First-principles data

Task: estimate the HSE06 on r2SCAN geometries result for an O atom (bonded to 2 Ga and 2 Zn at 1.89 to 2.45 Å) in a-Ga-Zn-O (cation ratio Ga:Zn = 1:2) (pristine structure from quench run 1) (remark: such values missed their lab check; a learned potential made the glass).
Answer: quadrupole coupling C_Q of ¹⁷O 4.44 MHz

Task: estimate the r2SCAN meta-GGA result for an O atom (bonded to 1 In and 2 Ga at 1.82 to 2.22 Å) in non-crystalline In–Ga–Zn oxide with [In]:[Ga]:[Zn] = 3:2:1 (pristine structure from quench run 2) (remark: such values missed their lab check; a learned potential made the glass).
Answer: quadrupole coupling C_Q of ¹⁷O 5.43 MHz and field-gradient asymmetry η 0.16

Q: What does LAK on r2SCAN geometries give for an O atom (bonded to 1 In, 1 Ga and 1 Zn; 3.68 Å from the defect) at interstitial H (charge -1; as a hydroxyl; nearest metals Zn at 2.5 Å, In at 2.7 Å, Zn at 2.7 Å, Ga at 3.0 Å and Zn at 3.2 Å) in amorphous InGaZnO4 with a low mass density of 5.24 g cm⁻³ (remark: such values missed their lab check; a learned potential made the glass; metals trap two of the electrons, and in HSE06 such forms are almost never as stable as charge +1; includes a lasting rearrangement of the glass)?
A: The quadrupole coupling C_Q of ¹⁷O is 4.51 MHz.

Task: estimate the r2SCAN meta-GGA result for an O atom (bonded to 1 In, 1 Ga and 1 Zn; 3.00 Å from the defect) at an O vacancy (charge 0; the missing O was bonded to 2 In and 1 Ga; nearest metals Ga at 1.6 Å, In at 1.7 Å, In at 2.2 Å, Zn at 2.7 Å and Ga at 2.7 Å) in non-crystalline In–Ga–Zn oxide with [In]:[Ga]:[Zn] = 1:3:2 (remark: such values missed their lab check; a learned potential made the glass).
Answer: quadrupole coupling C_Q of ¹⁷O 3.49 MHz and field-gradient asymmetry η 0.46